PBEsol run on MnTe₂ [#205], vanadium atom occupying a manganese lattice site, 1 of 8 replaced finished: electronic DOS in a window of about ±0.4 eV centered on the Fermi energy = 0.837 states/eV per atom, spin polarization P close to the Fermi level = -63.93 %, net μ_spin per cell = 10.72 Bohr magnetons, largest local spin magnetic moment μ_spin = 2.007 Bohr magnetons
PBEsol run on Y₆In₂NO [#225] finished: electronic DOS in a window of about ±0.4 eV centered on the Fermi energy = 0.465 states/eV per atom
PBEsol run on MnFe₃Co [#8] (remark: doubtful) finished: electronic DOS in a window of about ±0.4 eV centered on the Fermi energy = 1.522 states/eV per atom, spin polarization P close to the Fermi level = 0.54 %, largest local spin magnetic moment μ_spin = 1.019 Bohr magnetons
r2SCAN+rVV10+SOC run on TiMo₃Se₇Te [#1], sulfur atom occupying a selenium lattice site (site 3 of 7), 1 of 14 replaced finished: electronic DOS in a window of about ±0.4 eV centered on the Fermi energy = 0.344 states/eV per atom
r²SCAN run on Zr₄AuSnC₂ [#187] finished: electronic DOS in a window of about ±0.4 eV centered on the Fermi energy = 0.506 states/eV per atom
r²SCAN run on MgSc2Mn [P4/mmm], neutral C interstitial, 32-atom cell finished: electronic DOS in a window of about ±0.4 eV centered on the Fermi energy = 0.848 states/eV per atom, spin polarization P close to the Fermi level = -22.34 %, net μ_spin per cell = 15.58 Bohr magnetons, largest local spin magnetic moment μ_spin = 3.061 Bohr magnetons
TM run on PtSeTe [#156], neutral vacant tellurium site (site 4 of 4), 36-atom supercell finished: electronic DOS in a window of about ±0.4 eV centered on the Fermi energy = 0.360 states/eV per atom
HISS run on VMoN₂ [#187], antimony atom occupying a vanadium lattice site, 1 of 9 replaced finished: electronic DOS in a window of about ±0.4 eV centered on the Fermi energy = 0.322 states/eV per atom
PBEsol run on IrZnGa4 [I4/mcm], neutral Zn-on-Ga antisite, 24-atom cell finished: electronic DOS in a window of about ±0.4 eV centered on the Fermi energy = 0.425 states/eV per atom
r²SCAN run on Sr₂MgAu₃Ga₄ [#115], neutral native magnesium interstitial, 30-atom supercell finished: electronic DOS in a window of about ±0.4 eV centered on the Fermi energy = 0.431 states/eV per atom
optB88-vdW run on HfRh₄Ga₃ [#123], zinc atom occupying a gallium lattice site (site 2 of 3), 1 of 12 replaced finished: electronic DOS in a window of about ±0.4 eV centered on the Fermi energy = 0.352 states/eV per atom
HSEsol run on Ta₂NbWSe₈ [#25], phosphorus atom occupying a selenium lattice site (next to 1 Ta and 2 W), 1 of 16 replaced finished: electronic DOS in a window of about ±0.4 eV centered on the Fermi energy = 0.392 states/eV per atom